Q: What does r2SCAN with a full core hole give for an O atom (of a hydroxyl; neighbours Ga at 2.02 Å (which has 5 O), Zn at 2.07 Å (5 O), In at 2.23 Å (5 O); H at 0.974 Å; 0.97 Å from the defect) at interstitial H (charge +1; as a hydroxyl; nearest metals Zn at 2.6 Å, Ga at 2.7 Å, In at 2.7 Å, Zn at 2.7 Å and Zn at 2.8 Å) in amorphous InGaZnO4 (cooled at 270 K/ps) (1 eV broadening, energy scale calibrated to ZnO's measured peak) (remark: not checked against measurements; a learned potential made the glass)?
A: The X-ray absorption cross-section σ at O K-edge peak 1 of 3 is 1.21 Mb, the O K-edge XAS peak cross-section (peak 2 of 3) is 1.15 Mb and the O K-edge absorption cross section at the 3rd of 3 peaks is 0.42 Mb.

Task: estimate the DFT (r2SCAN) result for Cu (Fm-3m) (equitriaxial tensile stress state).
Answer: length of the most stretched Cu–Cu bond at 10% mean linear strain 2.779 Å, length of the most stretched Cu–Cu bond at 12% mean linear strain 2.830 Å, length of the most stretched Cu–Cu bond at 14% mean linear strain 2.880 Å, length of the most stretched Cu–Cu bond at 16% mean linear strain 2.931 Å and length of the most stretched Cu–Cu bond at 18% mean linear strain 2.982 Å

Q: What does HSE06 on r2SCAN geometries give for an In atom (neighbours O at 2.06, 2.16, 2.18 and 2.29 Å; nearest metal Zn at 3.00 Å; 2.11 Å from the defect) with the most spin in its sphere at an O vacancy (charge +1; the missing O was bonded to 3 In and 1 Zn; nearest metals Zn at 2.0 Å, In at 2.1 Å, In at 2.6 Å, In at 3.1 Å and Zn at 3.6 Å) in amorphous phase of In-Ga-Zn-O with 4:2:3 cation stoichiometry (remark: not checked against measurements; a learned potential made the glass; it may ionize in a larger cell; this method's Ga and In couplings were 30 to 70% too small in two measured radicals; the isotropic part lacks core polarization; this form is never the stable one in HSE06)?
A: The a_iso(¹¹⁵In) is 2928 MHz, the ¹¹⁵In A-tensor principal value (smallest by absolute value) is 2876 MHz, the ¹¹⁵In HFCC (intermediate-magnitude principal component) is 2880 MHz and the ¹¹⁵In A-tensor principal value (largest by absolute value) is 3027 MHz.

Task: estimate the ωB97M-V//ωB97X-D3(BJ) result for gaseous Mo(MeCp)(CO) (name: carbonyl(methylcyclopentadienyl)molybdenum) (remark: a ground state's spin is unsure; spin-contaminated).
Answer: ΔE_relax (anion, neutral geometry → anion geometry) -0.04 eV